Computed values

HSE06 run on diamond cubic Si in Fd-3m, Al on Si's site next to Se on Si's site, charge 0, spin 1/2, about C3v symmetry, nucleus: Si with 4 Si at 2.36 Å, 3.7 Å from the atom with the most spin, mean of 6 alike (remark: probably depends on the cell's size; the isotropic part lacks core polarization) finished: weakest principal silicon-29 hyperfine coupling = -15.2 MHz, middle principal silicon-29 HFC value by magnitude = -16.2 MHz, ²⁹Si principal hyperfine coupling constant of largest magnitude = -18.2 MHz